DFT results

At the r²SCAN level, the (10-11) facet of ditungsten nitride (W2N) (P63/mmc) (terminated by N over W) shows a direction-averaged surface stress (tensile positive) of 4.8 N/m.

According to r²SCAN, Sn2Al2Ba3(001) (Immm) (terminated by Ba over Sn) has a direction-averaged surface stress (tensile positive) of 0.7 N/m.

According to r²SCAN, the (10-11) surface of SrAl2Ge2 (P-3m1) (ending in Al over Ge) has a direction-averaged surface stress (tensile positive) of 0.4 N/m.

At the r²SCAN level, MoPt2-type Ni2V(011) (terminated by Ni over V) shows a direction-averaged surface stress (tensile positive) of 3.6 N/m.

According to r²SCAN, the (01-12) surface of Mo3Se4 (R-3) (ending in Se over Se and Mo) has a direction-averaged surface stress (tensile positive) of 0.1 N/m.

At the r²SCAN level, TiBi12O20(310) (I23) (terminated by Bi (out of Bi2O3) over half a layer of O, 3 O, half a layer of O, O, BiO3 (out of Bi2O3) and Bi2O) shows a direction-averaged surface stress (tensile positive) of 0.2 N/m.

At the r2SCAN+rVV10 level, the (001) facet of niobium tetrachloride (NbCl4) (C2/m) (terminated by 2 Cl over Cl) shows a direction-averaged surface stress (tensile positive) of -0.1 N/m.

According to r²SCAN, the (010) facet of HZO (HfZrO4) (P21/c) (terminated by 2 O over HfZr) has a direction-averaged surface stress (tensile positive) of 0.7 N/m.

At the r2SCAN+U level, MoNb9O25(10-1) (C2) (terminated by half a layer of O over NbO) shows a direction-averaged surface stress (tensile positive) of 1.7 N/m.

According to r2SCAN+rVV10, In2BiLaSe4(001) (P2/m) (terminated by half a layer of In over 2 Se) has a direction-averaged surface stress (tensile positive) of 0.2 N/m.

According to r²SCAN, CaCu5-type Cu5Sr(10-11) (P6/mmm) (terminated by half a layer of Cu over Cu and SrCu2) has a direction-averaged surface stress (tensile positive) of 1.1 N/m.

At the r²SCAN level, rocksalt hafnium monocarbide(111) (Fm-3m) (terminated by half a layer of Hf over C) shows a direction-averaged surface stress (tensile positive) of -1.0 N/m.

According to r²SCAN, the (100) surface of ScRhAu2 (P4/mmm) (ending in half a plane of RhAu over ScAu) has a direction-averaged surface stress (tensile positive) of 1.1 N/m.

According to r²SCAN, TaTiGeC(10-10) (P63mc) (terminated by Ge (out of TiTaGe) over TiTa (out of TiTaGe) and 2 C) has a direction-averaged surface stress (tensile positive) of 3.1 N/m.

At the r²SCAN level, the (100) surface of Sb3O4Cl (P2/c) (ending in half a plane of Cl over Sb) shows a direction-averaged surface stress (tensile positive) of 0.3 N/m.

According to r²SCAN, SnZnTb(10-10) (P63/mmc) (terminated by 0.5 Tb (out of 2 Tb) over Zn (out of ZnSn), Sn (out of ZnSn), 1.5 Tb (out of 2 Tb) and ZnSn) has a direction-averaged surface stress (tensile positive) of 0.9 N/m.

According to r²SCAN, the (010) surface of Mn2CoIn (Imm2) (ending in Mn2CoIn over Mn2CoIn) has a direction-averaged surface stress (tensile positive) of 1.9 N/m.

According to r²SCAN, Zn2SrP2(10-12) (P-3m1) (terminated by P over Zn) has a direction-averaged surface stress (tensile positive) of 0.3 N/m.

At the r²SCAN level, the (10-11) surface of T2-MgAl2C2 (P-3m1) (ending in Al over C) shows a direction-averaged surface stress (tensile positive) of 1.8 N/m.

At the r²SCAN level, ZrHfO(010) (P21/c) (terminated by half a layer of O over HfZr) shows a direction-averaged surface stress (tensile positive) of 0.5 N/m.

According to r²SCAN, Dy2CuS2O14Te2(011) (P-1) (terminated by half a layer of O over half a layer of S2O2, O, half a layer of O and Dy) (remark: 4f levels left out) has a direction-averaged surface stress (tensile positive) of 0.5 N/m.

At the r2SCAN+rVV10 level, rocksalt scandium bismuthide(110) (terminated by ScBi over ScBi) shows a direction-averaged surface stress (tensile positive) of 1.5 N/m.

At the r²SCAN level, Heusler InMnCu2(110) (terminated by InMnCu2 over InMnCu2) shows a direction-averaged surface stress (tensile positive) of 2.1 N/m.

At the r²SCAN level, Pd5ScS(101) (P4/mmm) (terminated by half a layer of Pd over Pd and Pd) shows a direction-averaged surface stress (tensile positive) of 0.5 N/m.

At the r²SCAN level, Mn3GeC(111) (Pm-3m) (terminated by half a layer of C over Mn3Ge) shows a direction-averaged surface stress (tensile positive) of 1.5 N/m.

According to r2SCAN+rVV10, ZnMg2Te3(010) (Cc) (terminated by MgZnTe2 over MgTe) has a direction-averaged surface stress (tensile positive) of 0.2 N/m.

According to r²SCAN, Os2RbO6(111) (Fd-3m) (terminated by half a layer of Os over Rb) has a direction-averaged surface stress (tensile positive) of -0.7 N/m.

At the r²SCAN level, the (10-1) facet of lanthanum dititanate (La2Ti2O7) (P21) (terminated by O over O) shows a direction-averaged surface stress (tensile positive) of 0.3 N/m.

According to r²SCAN, InDy3N(110) (Pm-3m) (terminated by half a layer of Dy over DyInN) has a direction-averaged surface stress (tensile positive) of 1.5 N/m.

At the r²SCAN level, LaB2C2(100) (P4/mbm) (terminated by half a layer of La over B) shows a direction-averaged surface stress (tensile positive) of -0.4 N/m.

At the r²SCAN level, MgNaAs(001) (P4/nmm) (terminated by Na over As) shows a direction-averaged surface stress (tensile positive) of 0.5 N/m.

At the r2SCAN+rVV10 level, Hg4Te3Se(010) (Pmn21) (terminated by Hg over HgTeSe) shows a direction-averaged surface stress (tensile positive) of 0.2 N/m.